DFT results

When an ordered monolayer of the carboxylic acid C5H10O2 (R-COOH → RCOO* + ½ H2, R = butyl) on bare Cu(100) (4.51 molecules per nm², 2 per cell) is calculated with BEEF-vdW on rev-vdW-DF2 geometries (remark: this kind of calculation missed its lab check; such changes were mostly too negative), the Φ$_{coated}$ − Φ$_{uncoated}$ is -0.82 eV.